Simulation summary

formula & space group & case & functional & result \\
\hline
HfO2 & Pca21 & Na on Hf's site & DFT-r2SCAN & d$_{min}$(Na–O), q = -1 2.07 Å; Na displacement from the ideal lattice site, charge state -1 0.24 Å; d$_{min}$(Na–O), q = -2 2.18 Å; Na displacement from the ideal lattice site, charge state -2 0.07 Å \\
α-SnO & P4/nmm & $\mathrm{Na_{Sn}}$ & DD-RSH-CAM & d$_{min}$(Na–O), q = -1 2.29 Å; Na displacement from the ideal lattice site, charge state -1 0.14 Å \\
baddeleyite (ZrO$_2$) & - & $\mathrm{Na_{Zr}}$ & DD-RSH-CAM & d$_{min}$(Na–O), q = +1 2.05 Å; Na displacement from the ideal lattice site, charge state +1 0.65 Å; d$_{min}$(Na–O), q = 0 2.17 Å; Na displacement from the ideal lattice site, charge state 0 0.30 Å; d$_{min}$(Na–O), q = -3 2.21 Å; Na displacement from the ideal lattice site, charge state -3 0.07 Å \\